DFT results

r²SCAN run on chromium solute at the Σ11[1-10](113) symmetrical tilt grain boundary in face-centered cubic iridium, A = 0.86 nm² per solute (remark: this method missed its lab check) finished: minimum segregation energy over all sites, relative to a substitutional site in bulk Ir (negative if bound) = 0.00 eV
RPBE run on Mn at the coincidence interface of Ir(111) with Si-terminated 3C-SiC(111), one solute atom per 0.77 nm², matched at 4:3 surface cells, rotated by 30°, SiC strained by 1.9% and 1.9% (remark: not checked against measurements; an idealized interface, with no sites tried inside the SiC) finished: minimum segregation energy over all sites, relative to a substitutional site in bulk Ir (negative if bound) = -0.24 eV